Simulation summary

At the DFT (PBE) level, the (010) surface of monoclinic HfO2 (P21/c) (10.3 Å film) (remark: doubtful: it includes the strain energy of another functional's geometry) shows a surface energy γ of 2.52 J/m².

According to PET-MAD-S 1.6 (machine-learned potential), a (010) slab of Ga2In3P3As2 (#44) (8.2 Å thick) has a surface energy γ of 0.67 J/m².

At the DFT (PBEsol) level, the (001) surface of Ni2GeSi (P21/m) (5.7 Å film) shows a surface energy γ of 1.59 J/m².

At the DFT-LDA level, a (001) slab of monteponite (CdO) (9.4 Å thick) (remark: doubtful: it includes the strain energy of another functional's geometry) shows a surface energy γ of 0.89 J/m². Measurements on CdO (Fm-3m) find a mean surface energy of 0.5 J/m² (rough surface enthalpy from heat of dissolution of powder, heat of solution calorimetry).

According to DFT-LDA, the (010) surface of TiSiO4 (Cmmm) (6.2 Å film) has a surface energy γ of 1.07 J/m².

According to DFT (PBEsol), the (11-20) surface of Al2PSb (P3m1) (18.4 Å film) has a surface energy γ of 0.50 J/m².

According to PET-MAD-S 1.6 (machine-learned potential), a (001) slab of α-cristobalite GeO2 (#92) (9.1 Å thick) has a surface energy γ of 1.66 J/m².

According to r2SCAN meta-GGA, a (100) slab of SnNi3 (#59) (10.5 Å thick) (remark: doubtful: it includes the strain energy of another functional's geometry) has a surface energy γ of 1.57 J/m².